Simulation summary

Compound  Case  Theory  Remark  Result
amorphous SiO2 with 4.1 OH/nm²  reaction [C2H3O2]* + Mo(NtBu)2(NMe2)2 → NMe2* + [C2H3O2]Mo(NtBu)2(NMe2) (Mo(NtBu)2(NMe2)2 = bis(tert-butylimido)bis(dimethylamido)molybdenum) at a full inhibitor layer of acetic acid (bound by AcOH + OH* → C2H3O2* + H2O; 3.4 per nm²), 1.45 nm² periodic slab model  optB88-vdW//r²SCAN+rVV10  not checked against measurements; from a constrained structure, not a true saddle; one patch of a glass that a learned potential made; the slab has a lower form  transition-state energy (relative to the separated reactants) 0.06 eV; activation barrier (from the adsorbed state) 1.24 eV
amorphous Al2O3 with 7.2 OH/nm²  reaction [C4H7O2]* + MoO2Cl2 → Cl* + [C4H7O2]MoO2Cl* at a full inhibitor layer of butanoic acid (bound by nPrCOOH + OH* → C4H7O2* + H2O; 4.5 per nm²), 1.11 nm² periodic slab model  optB88-vdW//r²SCAN+rVV10  not checked against measurements; an unconfirmed saddle; one patch of a glass that a learned potential made; the slab has a lower form  transition-state energy (relative to the separated reactants) 0.71 eV; activation barrier (from the adsorbed state) 1.31 eV
amorphous Si3N4 with 4.3 NH2 and 4.3 NH per nm²  reaction [C7H5O2]* + HfCl4 → Cl* + [C7H5O2]HfCl3 at a full inhibitor layer of benzoic acid (bound by PhCOOH + NH2* → C7H5O2* + NH3; 4.3 per nm²), less one molecule per cell,, 1.16 nm² cell  r²SCAN+rVV10  not checked against measurements; its edge-sharing tetrahedra may be unusually reactive; one patch of a glass that a learned potential made; the slab has a lower form  transition-state energy (relative to the separated reactants) 1.30 eV; activation barrier (from the adsorbed state) 1.91 eV; reaction energy (from the separated reactants to the adsorbed products) 0.05 eV; reaction energy (from the separated reactants to the separated products) 0.30 eV
Cu2O(100) with 5.6 bridging OH per 100 Å² (model for the native oxide on copper)  reaction TiCl4 → TiCl3* + Cl* (with one of the surface's OH pulled off it and onto the Ti, so that the unit has no bond to the surface), 1.43 nm² periodic slab model  rev-vdW-DF2//r²SCAN+rVV10  r2SCAN+rVV10 missed its lab check on barriers  transition-state energy (relative to the separated reactants) -0.90 eV